Calculated properties

## Zn<sub>3</sub>S<sub>2</sub>Te (space group I-4m2, no. 119), +3.6% biaxial strain in the (001) plane
PET-OMat-S (machine-learned potential) results
total energy per atom referenced to zero strain: 13.55 meV per atom
mean biaxial stress (tension positive): 2.594 GPa

## In<sub>2</sub>BiAs (space group I-42d, no. 122)
r2SCAN meta-GGA results
remark: without LO-TO splitting
highest-frequency Γ mode without LO–TO splitting: 206 cm^-1

## ZrTi<sub>2</sub>Ag<sub>3</sub>Zn<sub>3</sub>In<sub>3</sub> (space group Cmm2, no. 35)
r2SCAN meta-GGA results
bulk modulus K: 101 GPa

## NaLaHfSnO<sub>6</sub> (space group R3, no. 146)
WC results
E<sub>form</sub>: -2.79 eV atom⁻¹